Computed values

gaseous [(LiBr)2]⁺, doublet, cation of: lithium bromide dimer by ωB97X-D3(BJ) -> Li–Li distance 3.778 Å, minimum Li-Br distance 2.438 Å